DFT results

Within vdW-DF2, Ge2BiSbTe5 in Cm (remark: doubtful) is found to have an electron band mass of 0.27 mₑ.

Within DFT-PBEsol, RbAu3Te2 in P-3m1 is found to have an electron band mass of 0.62 mₑ.

BaMgSe2 in R3m, rhombohedral was studied in DFT-PBEsol (remark: doubtful), where its electron band mass equals 0.64 mₑ.

LiCu2SbS4 in I-42m, tetragonal was studied in HSE12, where its electron band mass equals 0.30 mₑ.

ordered CsRb0.5K0.5ClF in P2/m, monoclinic was studied in DFT-PBEsol, where its electron band mass equals 0.45 mₑ.

CsGeTeS2 in P1, triclinic was studied in hybrid DFT (HSE06), where its electron band mass equals 0.67 mₑ.

Cs3ReO4 in I-42m, tetragonal was studied in DFT (LDA) (remark: doubtful), where its electron band mass equals 1.61 mₑ.

Al3NP2 in Imm2, orthorhombic was studied in PBEsol+D3 (remark: doubtful: the gap is so narrow that the bands may be inverted), where its electron band mass equals 0.34 mₑ.

Within DFT-PBEsol, LiRbTe in F-43m, cubic is found to have an electron band mass of 0.28 mₑ.

Within DFT (r2SCAN), K2AgLiTeSe in I212121, orthorhombic is found to have an electron band mass of 0.21 mₑ.

CdSb2 in P43212, tetragonal was studied in hybrid DFT (HSE06), where its electron band mass equals 0.12 mₑ.

Within WC, Na2PbBr4 in Cmmm, orthorhombic is found to have an electron band mass of 0.55 mₑ.

Within HSE06+D3(BJ), LuH2Cl in R-3m, rhombohedral is found to have an electron band mass of 0.67 mₑ.

ordered Ag2AuTa0.5Nb0.5Se4 in P-4m2, tetragonal was studied in mTASK (remark: doubtful), where its electron band mass equals 1.83 mₑ.

Ag3NbSe2Te2 in Cmm2, orthorhombic was studied in SOGGA (remark: doubtful), where its electron band mass equals 1.02 mₑ.

Within DFT-PBEsol, RbIn4I5 in I4/m is found to have an electron band mass of 0.36 mₑ.

ordered KNa0.5Li0.5ZnSe2 in C222, orthorhombic was studied in TASK, where its electron band mass equals 0.30 mₑ.

Be2Zn4S2TeSe3 in C2 was studied in DFT (r2SCAN), where its electron band mass equals 0.20 mₑ.

CdSc2SeTe3 in P1, triclinic was studied in r2SCAN+D3(BJ)-ATM+SOC (remark: doubtful), where its electron band mass equals 0.96 mₑ.

Cs2Li4BiSb in Pmm2 was studied in r2SCAN+D3(BJ), where its electron band mass equals 0.23 mₑ.

TiSiO4 in Cmmm, orthorhombic was studied in WC, where its electron band mass equals 0.80 mₑ.

YGa4AlP6 in P3m1, trigonal was studied in DFT (LDA) (remark: doubtful), where its electron band mass equals 0.91 mₑ.

CaPb2SnTe4 in P2/m, monoclinic was studied in DFT (LDA) (remark: doubtful), where its electron band mass equals 0.12 mₑ.

CuCNTe in R3m, rhombohedral was studied in PBEsol+D3(BJ), where its electron band mass equals 0.64 mₑ.